First-principles data

formula, symmetry, system, functional, result
TaMoTe4, -, "Sb substituting for Te (site 2 of 4) in a sheet, 1 in 24", HSE06, DOS within ~0.4 eV of EF 0.275 states/eV per atom
α-Ti, P63/mmc, "Ga substituting for Ti, 1 in 36", HSE06, DOS within ~0.4 eV of EF 0.670 states/eV per atom
germanium disulfide, P42/nmc, "Re substituting for Ge, site fraction 1/8", PET-OMat-S+D3(BJ) (machine-learned potential), substitution energy 1.17 eV
Pt5PdZn4, P4/mmm, -, PBEsol, formation energy from the elements -0.46 eV atom⁻¹